First-principles data

With r²SCAN, we obtain for Rb2Se5 (010) (space group #12) (17.0 Å film) an EA of 3.4 eV. With LDA, we obtain for Zn4CdS2Te3 (11-20) (space group #160) (4.2 Å film) an EA of 3.6 eV.